Formula	Space group	System	Functional	Remark	Result
amorphous InGaZnO4	-	O atom (bonded to 3 In and 1 Zn; 3.68 Å from the defect) at interstitial H (charge -1; as H on metal; nearest metals In at 1.9 Å, In at 2.2 Å, Ga at 2.6 Å, Ga at 2.6 Å and Zn at 2.8 Å)	r2SCAN	such values missed their lab check; a learned potential made the glass; usually not the lowest form at this charge	quadrupole coupling C_Q of ¹⁷O 2.99 MHz; field-gradient asymmetry η 0.36
pristine α-Al2O3(0001)	-	F atom (bonded to Al of the surface; one of 3 alike) of reacted NF3 (split into NO (with O from the slab, with no bond to the surface) and 3 × F (on Al)), coverage 0.73 × 10¹⁴ cm⁻²	HSE06 ΔSCF on r²SCAN+rVV10 geometries	not checked against measurements; other products may be lower	core-level F 1s binding-energy shift (relative to F bonded to N in gaseous NF3) -5.47 eV
α-cristobalite SiO2(101) with 4.9 single silanols per nm²	-	reaction Zr-O-H* + Hf(NMe2)4 → Zr-O-Hf(NMe2)3* + HNMe2 (next cycle's ligand exchange; following O-H* + ZrCl4 → O-ZrCl3* + HCl and then O-ZrCl3* + H2O → O-ZrCl2(OH)* + HCl and then O-ZrCl2(OH)* + H2O → O-ZrCl(OH)2* + HCl and then O-ZrCl(OH)2* + H2O → O-Zr(OH)3* + HCl; the grafted Zr is bonded to one O and one OH of the surface), 1.63 nm² cell	HSE06-D3(BJ)//r²SCAN+rVV10	not checked against measurements	adsorption energy before reaction (negative if bound) -1.95 eV; reaction energy (from the separated reactants to the separated products) -1.39 eV; reaction energy (from the separated reactants to the separated products, at the best site found) -1.70 eV; reaction energy (from the separated reactants to the adsorbed products, before desorption) -2.81 eV; desorption energy of the gaseous product 1.41 eV
amorphous In2O3	-	In atom (with a share of the trapped electrons; neighbours O at 2.13, 2.16 and 2.19 Å; nearest metal In at 3.18 Å; 2.95 Å from the defect) at interstitial H (charge -1; as a hydroxyl; nearest metals In at 2.9 Å, In at 2.9 Å, In at 2.9 Å, In at 3.0 Å and In at 3.0 Å)	LAK on r²SCAN geometries	such values missed their lab check, which had only other elements; a learned potential made the glass; it may ionize in a larger cell; metals trap two of the electrons, and in HSE06 such forms are almost never as stable as charge +1; includes a lasting rearrangement of the glass	quadrupole coupling C_Q of ¹¹⁵In 181 MHz; field-gradient asymmetry η 0.77
fluorite-type CoSi2	Fm-3m	interstitial H, in the lowest form on its migration path	PBEsol	not checked against measurements	relaxation volume 2.4 Å³
SiH3OH(ads) → SiH2OH(ads) + H(ads) on Si-terminated Mo5Si3(110)	-	-	r²SCAN+rVV10//rev-vdW-DF2	not checked against measurements	reaction energy (each species adsorbed separately) -0.68 eV
CaNiIn2 intermetallic	Cmcm, #63	geometry optimized at the r²SCAN level, axis convention a < c < b	r2SCAN	-	ballistic conductance per area (across the (111) plane) 0.523 ×10¹⁵ S/m²
a rearranged form of amorphous Si3N4 with NH2 and NH, after replacing 0.9 NH2 per nm² by Cl	-	1.16 nm² cell	r²SCAN+rVV10	one patch of a glass that a learned potential made	mean Bader charge (added Cl bonded to 1 Si) -0.81 e; mean Cl-Si bond length (added Cl bonded to 1 Si) 2.106 Å
bare Cu(111)	-	C atom (bonded to H, 2 C and Hf; one of 10 alike) of intact adsorbed HfCp2Cl2, coverage 1.14 per nm²	r²SCAN ΔSCF on r²SCAN+rVV10 geometries	not checked against measurements	core-level C 1s binding-energy shift (relative to C bonded to H, 2 C and Hf in gaseous HfCp2Cl2, after adding the adsorbate-free surface's work function) -0.84 eV; initial-state part of the C 1s shift (relative to C bonded to H, 2 C and Hf in gaseous HfCp2Cl2, after adding the adsorbate-free surface's work function) 0.79 eV; final-state (screening) part of the C 1s shift (relative to C bonded to H, 2 C and Hf in gaseous HfCp2Cl2, after adding the adsorbate-free surface's work function) -1.63 eV
Si-Br bond cleavage in SiH2(SiH3)-Br (cluster model of halogen-etched Si) by aqueous OH⁻	-	direct reaction in 1 M etchant without forming an adduct, 3 extra explicit solvent waters	ωB97M-V/C-PCM//B3LYP-D4	this method missed its lab check	Gibbs energy of the reactant complex relative to the separated reactants (25 °C) 34.9 kJ/mol; Gibbs energy of the product complex relative to the separated reactants (25 °C) -113.3 kJ/mol
gaseous GeHMe	-	name: hydrido(methyl)germanium	binary-encounter-Bethe (BEB) theory on Hartree-Fock orbitals with an ωB97M-V threshold	not checked against measurements	total electron-impact ionization cross section at 10 eV 0.344 Å²; total electron-impact ionization cross section at 12 eV 0.962 Å²; total electron-impact ionization cross section at 15 eV 1.98 Å²; total electron-impact ionization cross section at 20 eV 3.79 Å²; total electron-impact ionization cross section at 30 eV 6.04 Å²; total electron-impact ionization cross section at 50 eV 7.43 Å²
gas-phase reaction InH2(OEt) → InH2(OH) + C2H4	-	-	PBE0-D3(BJ)	-	magnitude of the transition state's imaginary frequency 1371 cm-1; C-H distance in the transition state (breaking bond) 1.600 Å; O-C distance in the transition state (breaking bond) 1.641 Å; O-H distance in the transition state (forming bond) 1.119 Å